crystal & space group & system & theory & remark & result \\
\hline
an SnS-type monolayer of SnGeSeTe (Ge and Se above, Sn and Te below) & - & relaxed from a polar start & DFT (r2SCAN) & not checked against measurements; another form is lower than the polar one & lattice constant along the armchair axis 4.947 Å; lattice constant along the zigzag axis 4.091 Å; thickness between its outer atomic planes 2.75 Å; polar displacement of the metals along the armchair axis 0.590 Å; in-plane 2D polarization 424 pC/m; electrostatic potential step (vacuum above minus below) -0.359 V \\
Ge(001)-(2×1):H surface, apart from the reacting sites & - & reaction Si3H8(g) → SiH(SiH3)2* + H* (dissociative adsorption; SiH(SiH3)2 goes to the Ge atom and H to the Sn atom) at the two atoms of one dimer (bare Ge and bare Sn), 2.56 nm² cell & HSE06-D3(BJ)//r2SCAN+rVV10 & r2SCAN+rVV10 missed its lab check on barriers; a lower path may exist & activation barrier (from the adsorbed state) 0.90 eV; transition-state energy (relative to the separated reactants) 0.04 eV; reverse barrier 1.98 eV; overall barrier (largest rise from any state to a later one) 0.90 eV \\
bare Ru(0001) surface & - & Zr atom (bonded to H, 3 N and C, and to 2 Ru of the surface) of intact adsorbed ZrCp(NMe2)3, coverage 0.99 per nm² & r2SCAN+rVV10 & partly dissociated, with a bond stretched by over 18% & bond length Zr-H 2.06 Å; shortest bond length Zr-N 2.12 Å; longest bond length Zr-N 2.14 Å; bond length Zr-C 2.43 Å; shortest bond length Zr-Ru (to the surface) 2.74 Å; longest bond length Zr-Ru (to the surface) 2.86 Å \\
rhombohedral LaAlO3 & R-3c & Si migration by the interstitial mechanism, path: the lowest for long-range travel, charge +4 & DFT (r2SCAN) & rough, as the host's stress is far from linear; depends on the cell's size; a rival form or path lies close; not checked against measurements & migration barrier at a hydrostatic volume change of -1.5% 1.075 eV; migration barrier at a hydrostatic volume change of +1.5% 0.854 eV; migration barrier at +2% biaxial strain in the (001) plane 1.070 eV; migration barrier at -1% strain under uniaxial stress along [100] in the most favourable orientation 1.057 eV \\
splitting of surface-bound HCOOH into surface-bound COOH and one hydrogen adatom on iridium (111) precovered with methylcyclopentadienyl at an areal density of 1.9 nm⁻² & - & 1.61 nm² cell & RPBE//rev-vdW-DF2 & - & reverse activation barrier from the separately adsorbed products 1.19 eV \\
sapphire (Al2O3) & - & pair made of a zinc-on-aluminum substitution and a magnesium-on-aluminum substitution, charge +1, spin 3/2, about C1 symmetry, nucleus: O with 3 Al at 1.84 to 1.96 Å and 1 Zn at 1.93 Å, 6.58 Å from the atom with the most spin & hybrid DFT (HSE06) & - & net p spin on the atom (in its PAW sphere) 0.154 electrons \\
Al1 Ru1 & #221 & random substitution of aluminum by niobium, 6.1 per 100 lattice sites, or 12% of the Al sites & DFT-PBEsol & - & typical distance from Nb to the nearest Nb 3.87 Å; typical distance from Nb to the nearest Al 2.97 Å; typical distance from Nb to the nearest Ru 2.60 Å; typical distance from Al to the nearest Al 2.96 Å; typical distance from Al to the nearest Ru 2.57 Å; typical distance from Ru to the nearest Ru 2.95 Å \\
intermediate in the gas-phase formation of CoCl(CO)3 and BCl2CH2CHCH2 from Co(CH2CHCH2)(CO)3 and BCl3 via ligand exchange & - & singlet, with both the old and the new bonds & PBE0-D3(BJ)//ωB97X-D3(BJ) & not checked against measurements & enthalpy at 298 K relative to the separated reactants -17.8 kJ/mol \\
amorphous Ga-Zn oxide (Ga:Zn = 1:5) & - & Zn atom (bonded to 4 O; 3.49 Å from the defect) at an O vacancy holding two H (charge 0; as two H on metals; the missing O was bonded to 4 Zn; nearest metals Zn at 2.0 Å, Zn at 2.1 Å, Zn at 2.4 Å, Zn at 2.8 Å and Zn at 2.9 Å) & DFT (r2SCAN) & such values missed their lab check; a learned potential made the glass; includes a lasting rearrangement of the glass & quadrupole coupling C_Q of ⁶⁷Zn -36.5 MHz; field-gradient asymmetry η 0.17 \\
non-crystalline Ta2O5 carrying 4.7 OH per nm² of surface & - & surface O atom (bonded to H and Ta, and to Al of the adsorbate; 2.2 Å below the adsorbate-free surface's top heavy atom) beside the adsorbed product of the step O-H* + AlEt3 → O-AlEt2* + C2H6, coverage 0.79 per nm² & r2SCAN on r2SCAN+rVV10 geometries & one small patch, and a learned potential made the glass; the surface is metastable, as it has a lower form; the product may have lower forms & Bader charge of O (ground state) -1.43 e; Bader charge of O (with the core hole, counting its charge) -0.87 e \\
Ni(CH2CHCH2)2* → Ni(CH2CHCH2)* + CH2CHCH2* on H-precovered, Si-terminated NiSi2(111) (7.8 H/nm²) & - & 1.15 nm² cell & RPBE//rev-vdW-DF2 & the layer rearranges into a higher form than its reference, and a lower one may exist & activation barrier from the adsorbed reactant 0.21 eV \\
polar orthorhombic (Pca21) HfO2 with Y on 3.12% of the cation sites and V on 3.12% of the cation sites & - & stress-free, one quasi-random Hf30YVO64 cell, single domain, axis 1 the long one and 3 along the polarization as counted from fluorite & DFT-PBEsol & not checked against measurements & elastic constant C44 83 GPa; elastic constant C55 80 GPa; elastic constant C66 119 GPa \\